DFT results

BaGaSn (space group P63/mmc); r2SCAN meta-GGA; absorption cross section per particle volume (C_abs/V) for a small sphere immersed in water, 400 to 700 nm 12 μm²/μm³; absorption cross section per particle volume (C_abs/V) for a small sphere immersed in water, 700 to 1350 nm 7.7 μm²/μm³
Mg2Ir2Ge3 (magnesium iridium germanide) (space group C2/m, no. 12); r2SCAN meta-GGA; absorption cross section per particle volume (C_abs/V) for a small sphere immersed in water, 400 to 700 nm 15 μm²/μm³; absorption cross section per particle volume (C_abs/V) for a small sphere immersed in water, 700 to 1350 nm 7.0 μm²/μm³